Calculated properties

| Formula | Space group | System | Theory | Remark | Result |
|---|---|---|---|---|---|
| Hf2GeSiO8 | I-4 | neutral Hf vacancy (site 2 of 2), 24-atom cell | GGA-PBEsol | - | maximum local spin moment 0.684 μ_B |
| FeCo4 | I4/mmm | - | EAM (force field) | - | cell volume per atom 11.2 Å^3/atom |
| chalcopyrite BeSiAs2(110) surface | I-42d | 7.5 Å film | WC | doubtful: it includes the strain energy of another functional's geometry | surface energy σ 0.99 J/m2 |
| yttrium monoaluminate(11-20) surface | R-3c | 10.6 Å film | WC | - | E_vac − E_CBM 2.32 eV |